First-principles data

Formula  Space group  Method  Average on-site harmonic force constant for silver [N/m]  Average on-site harmonic force constant for tellurium [N/m]  Average on-site harmonic force constant for sulfur [N/m]
ordered Ag₂Te₀.₅S₂.₅  I4/m  r²SCAN  58  131  64